Computed values

Formula  Symmetry  System  Method  Remark  Result
WSTe  -  sheet  r2SCAN+D3(BJ)  -  computed maximum gap around the Fermi energy 1.349 eV; computed energy gap between occupied and unoccupied states 1.349 eV
(001)-oriented Nb4CrN5 surface  I4/m, No. 87  6.5 Å thick  HSE12s  doubtful: this k-mesh is coarse for a metal  WF 2.91 eV